LC-ωPBE-D3(BJ)/SMD//B3LYP-D4 gives HF-mediated Ge–Si bond scission in the SiGe model cluster Ge(SiH3)2F-SiH3 in water (3 further explicit waters, etchant at 1 mol/L, associative path) (remark: this method missed its lab check; in ωB97M-V/SMD it lies below a neighboring minimum, so is no barrier from that side) a Gibbs energy of the first transition state relative to the separated reactants (Ge-F forms and H transfer, 25 °C) of 33.3 kJ/mol.

r²SCAN-D4/SMD//B3LYP-D4 predicts that the aqueous cleavage of the Si-Ge bond of SiH(GeH3)2-GeH3 (a cluster model of SiGe) by water (3 further explicit waters, in pure water, associative path) (remark: this method missed its lab check; in ωB97M-V/SMD it lies below a neighboring minimum, so is no barrier from that side) has a Gibbs energy of the first transition state relative to the separated reactants (Si-O forms and 2 H transfers, 25 °C) of 103.0 kJ/mol and a Gibbs energy of the second transition state relative to the separated reactants (Si-Ge breaks, 25 °C) of 115.6 kJ/mol.